{"formula": "C10H18Cu2N4O10", "sg": "P-1", "xc": "HSE", "calculated band gap [eV]": 3.89}
{"formula": "rhombohedral K2NiP2O6", "sg": "R-3m", "xc": "r2SCAN+U", "volume [Å³/atom]": 12.9}
{"formula": "orthorhombic SrGa2S4", "sg": "Fddd", "xc": "r2SCAN shifted to the HSE06 gap", "onset of direct absorption at 1 per μm [eV]": 4.42, "calculated onset above band gap [eV]": 0.43, "onset of direct absorption at 10 per μm [eV]": 4.72, "direct absorption at 589 nm [per μm]": 0.00, "efficiency of an ideal solar cell 0.5 μm thick by direct absorption [%]": 0.0}
{"formula": "YIrAl", "sg": "Pbcm", "xc": "r²SCAN", "energy of formation [eV/atom]": -0.99}
{"formula": "orthorhombic CaAu10Al2", "sg": "Fmmm", "xc": "r²SCAN", "calculated band gap with spin-orbit coupling [eV]": 0.00}
{"formula": "rhombohedral ScMg2Au2Zn2", "sg": "R-3m", "xc": "r²SCAN", "absorption of a small sphere in water (400 to 700 nm) [μm²/μm³]": 22, "absorption of a small sphere in water (700 to 1350 nm) [μm²/μm³]": 4.8}
{"formula": "trigonal SrGaGe", "sg": "P3m1", "xc": "r²SCAN", "mean Bader basin volume (Sr) [Å³]": 20.3, "mean Bader basin volume (Ga) [Å³]": 24.7, "mean Bader basin volume (Ge) [Å³]": 29.8}
{"formula": "BaTiIr", "sg": "P4/nmm", "xc": "r²SCAN", "colour CIELAB (L*)": 70, "colour CIELAB (a*)": 3, "colour CIELAB (b*)": 4, "colour CIELAB (C*)": 4}
{"formula": "tetragonal Ra2PoO", "sg": "P4/nmm", "xc": "r2SCAN+rVV10", "nearest neighbours (Ra–O) [Å]": 2.52, "nearest neighbours (Ra–Po) [Å]": 3.72}
{"formula": "tetragonal Mg12In3Ga", "sg": "P4/mmm", "xc": "r²SCAN", "states at the Fermi level per eV per atom of its element (In 5s)": 0.060, "states at the Fermi level per eV per atom of its element (In 5p)": 0.63, "states at the Fermi level per eV per atom of its element (Ga 4s)": 0.052, "states at the Fermi level per eV per atom of its element (Ga 4p)": 0.65}
{"formula": "hexagonal Y6FeTe2", "sg": "P-62m", "xc": "r2SCAN+rVV10", "mean Bader basin volume (Y) [Å³]": 21.0, "mean Bader basin volume (Fe) [Å³]": 37.0, "mean Bader basin volume (Te) [Å³]": 39.7}
{"formula": "C10H8F2O2", "sg": "P-1", "xc": "r2SCAN+rVV10", "electron mass (at 4° from b) [m_e]": 4.7, "electron mass (at 6° from c) [m_e]": 18, "electron mass (at 4° from the normal to the bc plane) [m_e]": 48}